Computed values

BiSbAs (Cm, monoclinic) by HSE06 → calculated band gap with spin-orbit coupling 0.00 eV
CuTa2F12 (P-1) by r2SCAN+U+rVV10 → electrons per atom (filled shells, Cu 3d) 9.1, band centre from the valence band top (filled shells, Cu 3d) -2.58 eV, electrons per atom (filled shells, Ta 5d) 2.0, band centre from the valence band top (filled shells, Ta 5d) -4.09 eV, electrons per atom (filled shells, F 2p) 5.5, band centre from the valence band top (filled shells, F 2p) -2.73 eV
Hf2Co3 (Cmce, orthorhombic) by r²SCAN → volume 14.9 Å³ per atom
TaNb4Sb4 (I4/m, tetragonal) by r²SCAN → bulk modulus 102 GPa
TiCoIn5 (P4/mmm, tetragonal) by r²SCAN (remark: With all its spins parallel, the crystal lies 21 meV per spin above this order in r2SCAN, which is far less than in the model. So its spins don't follow the model, and none of these values can be relied on) → Curie Weiss temperature -382 K
Cr(BF4)2 (C2/c, monoclinic) by r2SCAN+U → other spins edge below the valence band top 3.71 eV, other spins edge above the conduction band bottom 2.31 eV
MgZrZnGa (Pmmm, orthorhombic) by r²SCAN → bulk modulus 92 GPa
Hf2NiB2 (Cmmm, orthorhombic) by r²SCAN → mean Bader charge (Hf) 1.61 e, mean Bader charge (Ni) -0.94 e, mean Bader charge (B) -1.14 e
Cs3LaNp2Se6 (C2/m) by r2SCAN+rVV10 → energy above hull 1 meV/atom, cohesive energy 4.62 eV/atom, density 5.95 g/cm³, formation energy with spin-orbit coupling -1.865 eV/atom
Na3LaMn3O3(AsO4)3 (P63/m) by r2SCAN+U shifted to the HSE06 gap → refractive index at long wavelengths 1.83, electronic permittivity 3.34, refractive index at 589 nm 1.87, birefringence at long wavelengths 0.083, birefringence at 589 nm 0.101, Abbe number 22
orthorhombic strontium uranate by r²SCAN → electron density of states mass 21 m_e, effective density of conduction states at 300 K 2.5e+21 per cm³, distance to the next conduction band 0.00 eV, hole mass 2.5 m_e, hole density of states mass 3.1 m_e, effective density of valence states at 300 K 1.4e+20 per cm³
Nb2PtSe2S4 (C2/m, monoclinic) by HSE06 → calculated band gap with spin-orbit coupling 0.00 eV